Compound & Space group & System & Method & Remark & Computed VBM–CBM gap [eV] & experimental value \\
\hline
orthorhombic MoWO$_6$ & No. 38 & pressurized to 3 GPa & PBE & - & 1.33 & - \\
fluorite-type barium bromide & No. 225 & - & PBEsol & - & 4.59 & - \\
monoclinic SnGe$_3$Si$_2$N$_8$ & No. 6 & - & HSE06@PBE & - & 3.88 & - \\
monoclinic vanadyl phosphate & No. 15 & - & r2SCAN & - & 1.60 & - \\
tetragonal Ga$_4$NP$_3$ & No. 115 & strained +6.75% in shear between [100] and [001] & LDA & - & 0.29 & - \\
lonsdaleite (carbon) & No. 194 & - & GW (G0W0@PBE) & - & 4.46 & C (diamond, Fd-3m): band gap 5.4 eV (298 K) \\
NbAgCl$_6$ & - & two-dimensional (2D) nanosheet & HSE06@PBE & - & 3.02 & - \\
tausonite (STO) & - & -1% [110] uniaxial strain & GW (G0W0@PBE) & - & 3.32 & unstrained SrTiO3 (Pm-3m): band gap 3.2 eV (298 K) \\
HfSn2S5Se & - & sheet, -1.2% biaxial strain in its plane & WC & - & 0.43 & - \\
hexagonal SnZr$_2$O$_3$ & No. 187 & - & PW91 & - & 0.00 & - \\
tetragonal HZO & No. 115 & - & HSE06@PBE & - & 6.28 & - \\
trigonal ZnCdS$_2$ & No. 156 & ε$_{biax}$ = -2% in the (11-20) plane & HSE06@PBE & - & 2.46 & - \\
tetragonal Cd$_5$Se$_2$Te$_3$ & No. 119 & - & PBEsol & - & 0.32 & CdSe0.4Te0.6 (alloy): band gap 1.32 eV (minimum of gap versus composition) \\
HfMo2Se6 & P-3m1 & - & PBE & - & 0.00 & - \\
trigonal Ni$_2$RuSi$_6$ & No. 164 & at the lattice parameters of RuMo$_2$Si$_6$ & r2SCAN & - & 0.00 & - \\
rhombohedral Al$_2$InScO$_6$ & No. 146 & - & GW (G0W0@PBE) & - & 5.28 & - \\
rhombohedral Al$_5$PAs$_4$ & No. 160 & at the lattice parameters of Ga$_5$PAs$_4$ & PBEsol & - & 1.25 & - \\
monoclinic ZnCd$_6$S$_7$ & No. 8 & strained +1.12% in shear between [100] and [010] & PBE & - & 1.23 & - \\
orthorhombic InAgOSe & No. 25 & pressurized to 2 GPa & PBE+D3(BJ) & - & 0.00 & - \\
Pt3Cd4 & C2/m & - & r2SCAN & - & 0.00 & - \\
Sr2ScTaO6 & Amm2 & +5.4% shear strain between [001] and [100] & PBEsol & doubtful: the cell may not be fully relaxed & 1.36 & - \\
orthorhombic AlInAsSb & No. 25 & ε$_{biax}$ = -1.2% in the (001) plane & SCAN & - & 0.22 & - \\
orthorhombic sodium niobate & No. 38 & - & HSE06@PBE & - & 3.92 & NaNbO3 (Pbcm): band gap 3.4 eV (photoconductivity) \\
rhombohedral Ga$_3$AlSbP$_3$ & No. 160 & at the lattice parameters of AlGa$_3$AsP$_3$ & HSEsol & - & 1.03 & - \\
tetragonal VTiCa$_2$O$_6$ & No. 123 & at the lattice parameters of Sr$_2$TiVO$_6$ & r2SCAN & - & 0.00 & - \\
rhombohedral Cd$_5$S$_3$Se$_2$ & No. 160 & pressurized to 8 GPa & mBJ & - & 2.28 & - \\
orthorhombic NiCuRu$_2$ & No. 47 & ε$_{biax}$ = +3% in the (001) plane & LDA (VWN) & - & 0.00 & - \\
cubic Pd$_2$AgGe & No. 225 & - & r2SCAN & - & 0.00 & - \\
rhombohedral SnSi$_4$C$_5$ & No. 160 & strained +6.75% in shear between [1-100] and [0001] & LAK & - & 1.49 & - \\
trigonal AlInN$_2$ & No. 156 & - & PBE & - & 1.00 & Al0.5In0.5N (alloy, wurtzite, P63mc): optical gap 2.56 eV (film, sputtered on sapphire, degenerate n-type 10^20-10^21 cm-3, Burstein-Moss shifted) \\
MoReS4 & - & sheet, +1.5% biaxial strain in its plane & r2SCAN+SOC & - & 0.00 & - \\
trigonal GaInCu$_2$O$_4$ & No. 164 & - & GW (G0W0@PBE) & - & 1.43 & - \\